Computed values

Q: What does r2SCAN give for Nb2Cu (P21/m) (on the lattice of V2Cu)?
A: The DOS near E$_F$ (about ±0.2 eV) is 0.501 states/eV per atom.

Q: What does rMS-RPBEl give for VTi$_3$Si$_2$Ge$_2$ (Pm, #6) (at the lattice parameters of ZrTi$_3$Si$_2$Ge$_2$)?
A: The DOS near E$_F$ (about ±0.2 eV) is 0.632 states/eV per atom.

Task: estimate the LDA result for TiIr (Cmcm, #63).
Answer: DOS near E$_F$ (about ±0.2 eV) 0.899 states/eV per atom

Q: What does r2SCAN give for BaNi$_3$Cu$_2$ (P6/mmm, #191)?
A: The DOS near E$_F$ (about ±0.2 eV) is 0.843 states/eV per atom, the direction-averaged ω$_p$ is 2.724 eV, the Drude ħω_p (ab-plane component) is 2.623 eV, the ħω_p,c is 2.914 eV, the direction-averaged ρλ is 19.90 10⁻¹⁶ Ω m² and the basal-plane resistivity scaling figure of merit (ρ$_{0λ}$) is 18.84 10⁻¹⁶ Ω m².

Task: estimate the LDA result for Mo$_3$W$_5$ (C2, #5).
Answer: DOS near E$_F$ (about ±0.2 eV) 0.549 states/eV per atom

Task: estimate the HISS result for LaMg2Zn2 (I4/mmm).
Answer: DOS near E$_F$ (about ±0.2 eV) 0.605 states/eV per atom

Q: What does r2SCAN give for Zr3Hf2AlC2 (P3m1)?
A: The DOS near E$_F$ (about ±0.2 eV) is 0.383 states/eV per atom.

Task: estimate the HSE12s result for Al$_2$PSb (C2/m, #12) (at the lattice parameters of Ga$_2$PSb).
Answer: DOS near E$_F$ (about ±0.2 eV) 0.324 states/eV per atom and average electron speed at the Fermi level 9.852 10⁵ m/s

Q: What does PBEsol+SOC give for Ta$_4$VC$_2$N$_3$ (P3m1, #156)?
A: The DOS near E$_F$ (about ±0.2 eV) is 0.483 states/eV per atom.

Task: estimate the BEEF-vdW result for TaRu$_7$ (P$\bar{6}$m2, #187).
Answer: DOS near E$_F$ (about ±0.2 eV) 0.939 states/eV per atom

Task: estimate the LDA result for TaW$_2$Si$_6$ (C222, #21).
Answer: DOS near E$_F$ (about ±0.2 eV) 0.250 states/eV per atom

Q: What does TM give for BaRh$_2$Sn (R$\bar{3}$m, #166) (+1.5% uniaxial deformation along [0001])?
A: The DOS near E$_F$ (about ±0.2 eV) is 0.732 states/eV per atom and the average electron speed at the Fermi level is 4.088 10⁵ m/s.

Q: What does optB88-vdW give for YPd$_6$Ga (P4/mmm, #123)?
A: The DOS near E$_F$ (about ±0.2 eV) is 0.662 states/eV per atom.

Task: estimate the GAM result for LuRu$_3$B$_2$ (P6/mmm, #191).
Answer: DOS near E$_F$ (about ±0.2 eV) 0.651 states/eV per atom

Q: What does OFR2 give for tetragonal BaPdGeSi2 (I4mm, no. 107)?
A: The DOS near E$_F$ (about ±0.2 eV) is 0.344 states/eV per atom.

Q: What does HSE12s give for Hf$_5$Cr (Cmmm, #65)?
A: The DOS near E$_F$ (about ±0.2 eV) is 0.782 states/eV per atom.